Computed values

crystal & space group & method & remark & base-10 logarithm of the tracer self-diffusion coefficient of silver at 600 K with no defects introduced (value or upper bound) [log₁₀ of cm²/s] & base-10 logarithm of the silver ion conductivity (or its upper limit) in the pristine crystal at 600 K from molecular dynamics using a DFT-corrected interatomic potential [S/cm] \\
\hline
Ba2CeAg2S5 & C2/m, no. 12 & PET-OMat corrected by r2SCAN+rVV10, by classical dynamics & an upper limit & -8.33 & -3.95 \\